DFT results

Within HISS+SOC, Al4PAs2Sb (Pmm2) is found to have a computed E_g of 1.6 eV.
Within PET-OMat-S+D3(BJ) (machine-learned potential), Bi4SOSe2Cl4 (Cm) (remark: doubtful: it relaxed to a cell whose proportions differ from the given one's by over 8%) is found to have an atomic volume of 27 A^3/atom.